DFT results

Q: What does r2SCAN+D4 give for orthorhombic Au (Cmcm, orthorhombic)?
A: The formation energy per atom is 0.02 eV atom⁻¹.

Task: estimate the r2SCAN+rVV10 result for monoclinic MgK₂SiS₄ (C2, monoclinic).
Answer: formation energy per atom -1.36 eV atom⁻¹